Calculated properties

a single Al adatom on Ir(111) under 3% of biaxial compression | r²SCAN+rVV10 (remark: not checked against measurements) | hopping diffusion barrier E_hop along the lowest-barrier direction: 0.185 eV
a single In adatom on TiN(111), with a full layer of NH in the places of the next N | r²SCAN+rVV10 (remark: this method missed its lab check on barriers; an idealized termination) | hopping diffusion barrier E_hop along the lowest-barrier direction: 0.255 eV
Ag adatom on Ni(100) | r²SCAN+rVV10 (remark: this method missed its lab check on barriers) | hopping diffusion barrier E_hop along the lowest-barrier direction: 0.413 eV
lone tin adatom on monolayer WS₂ | r²SCAN+rVV10 (remark: this method missed its lab check on barriers; a lower route may have been missed) | hopping diffusion barrier E_hop along the lowest-barrier direction: 0.368 eV
single Hf adatom on uncoated ZrN(100) | rev-vdW-DF2 (remark: the same calculation in r2SCAN+rVV10 missed its lab check on barriers; the program warned about an electronic state) | hopping diffusion barrier E_hop along the lowest-barrier direction: 0.796 eV
single Co adatom on W-substituted Ta(110) (W in 1/4 of the top layer) | GGA-PBEsol (remark: not checked against measurements; functionals disagree on its spin; the added element's arrangement is assumed) | hopping diffusion barrier E_hop along the lowest-barrier direction: 0.871 eV
a single V adatom on Cu(100) | GGA-PBEsol (remark: the same calculation in r2SCAN+rVV10 missed its lab check on barriers) | hopping diffusion barrier E_hop along the lowest-barrier direction: 0.530 eV | adatom–substrate atom exchange barrier: 0.882 eV
a single Ge adatom on Al(100) | r²SCAN+rVV10 (remark: this method missed its lab check on barriers) | hopping diffusion barrier E_hop along the lowest-barrier direction: 0.870 eV | adatom–substrate atom exchange barrier: 0.835 eV
Sn adatom on Nb(110) | RPBE (remark: the same calculation in r2SCAN+rVV10 missed its lab check on barriers) | hopping diffusion barrier E_hop along the lowest-barrier direction: 0.231 eV
Ir adatom on Os(0001) | r²SCAN+rVV10 (remark: this method missed its lab check on barriers) | hopping diffusion barrier E_hop along the lowest-barrier direction: 0.695 eV
single Hf adatom on uncoated NiAl(110) | r²SCAN+rVV10 (remark: this method missed its lab check on barriers) | hopping diffusion barrier E_hop along the lowest-barrier direction: 0.627 eV | surface migration energy by the hopping mechanism, second easiest direction: 0.910 eV
a single Os adatom on Rh(100) | GGA-PBEsol (remark: the same calculation in r2SCAN+rVV10 missed its lab check on barriers) | hopping diffusion barrier E_hop along the lowest-barrier direction: 1.467 eV | adatom–substrate atom exchange barrier: 0.718 eV
a single In adatom on monolayer 1T-PtSe2 | GGA-PBEsol (remark: the same calculation in r2SCAN+rVV10 missed its lab check on barriers) | hopping diffusion barrier E_hop along the lowest-barrier direction: 0.183 eV
P adatom on Zr(0001) | r²SCAN+rVV10 (remark: this method missed its lab check on barriers; the slab's magnetism may be an artefact) | hopping diffusion barrier E_hop along the lowest-barrier direction: 0.175 eV
Cu adatom on Fe(100) | r²SCAN+rVV10 (remark: this method missed its lab check on barriers) | hopping diffusion barrier E_hop along the lowest-barrier direction: 0.649 eV | adatom–substrate atom exchange barrier: 0.833 eV
a single Al adatom on Ru(0001) under 3% of biaxial tension | GGA-PBEsol (remark: not checked against measurements) | hopping diffusion barrier E_hop along the lowest-barrier direction: 0.224 eV
a single B adatom on W(110) | r²SCAN+rVV10 (remark: this method missed its lab check on barriers) | hopping diffusion barrier E_hop along the lowest-barrier direction: 1.192 eV
single F adatom on uncoated MgO(100) | rev-vdW-DF2 (remark: the same calculation in r2SCAN+rVV10 missed its lab check on barriers) | hopping diffusion barrier E_hop along the lowest-barrier direction: 0.014 eV
isolated nickel adatom on the (0001) surface of titanium subjected to 1.5% tensile biaxial strain | RPBE (remark: not checked against measurements; the adatom is metastable, as it's lower once it enters or rearranges the surface) | hopping diffusion barrier E_hop along the lowest-barrier direction: 0.149 eV
single In adatom on bare CoSi2(111), ending in a Si-Co-Si trilayer | rev-vdW-DF2 (remark: the same calculation in r2SCAN+rVV10 missed its lab check on barriers) | hopping diffusion barrier E_hop along the lowest-barrier direction: 0.358 eV
single Mn adatom on single-layer MoS₂ with its in-plane lattice constant expanded by 1.5% in both directions | r²SCAN+rVV10 (remark: this method missed its lab check on barriers; may depend on the cell and k-mesh; assumes that the spin changes freely along the path; functionals disagree on its spin) | hopping diffusion barrier E_hop along the lowest-barrier direction: 0.272 eV
a single W adatom on two layers of pseudomorphic Ta on Mo(110) | RPBE (remark: not checked against measurements; the added element's arrangement is assumed) | hopping diffusion barrier E_hop along the lowest-barrier direction: 0.629 eV
single Ag adatom on the clean (0001) surface of α-quartz SiO₂, reconstructed into siloxane bridges | r²SCAN+rVV10 (remark: this method missed its lab check on barriers; the search for paths was incomplete; a saddle lies slightly off the traced path; the saddle is unconfirmed) | hopping diffusion barrier E_hop along the lowest-barrier direction: 0.067 eV
isolated Pt adatom on Ag(111) under 1.5% biaxial compressive strain | GGA-PBEsol (remark: not checked against measurements) | hopping diffusion barrier E_hop along the lowest-barrier direction: 0.050 eV
single Ta adatom on the diamond(111)–H surface at full termination, one H per top C site | r²SCAN+rVV10 (remark: this method missed its lab check on barriers) | hopping diffusion barrier E_hop along the lowest-barrier direction: 0.037 eV
lone vanadium adatom on monolayer MoSe₂ | HSE06//r²SCAN+rVV10 (remark: the same calculation in r2SCAN+rVV10 missed its lab check on barriers) | hopping diffusion barrier E_hop along the lowest-barrier direction: 0.382 eV
a single Mo adatom on bare InAs(110) | HSE06//r²SCAN+rVV10 (remark: the same calculation in r2SCAN+rVV10 missed its lab check on barriers; the adatom is metastable, as it's lower once it enters or rearranges the surface; it may sink or react before it hops; it lies within the top layers, so is no ordinary adatom; functionals disagree on its spin) | hopping diffusion barrier E_hop along the lowest-barrier direction: 0.601 eV